Computed values

r2SCANh gives C12H12N2Te2 (No. 2) (uniaxial ε_[001] = +3%, ε⊥ = 0) a calculated smallest direct gap of 2.146 eV.

HSE12 predicts that Cu2Se4ZnZr (No. 121) has a calculated smallest direct gap of 2.158 eV.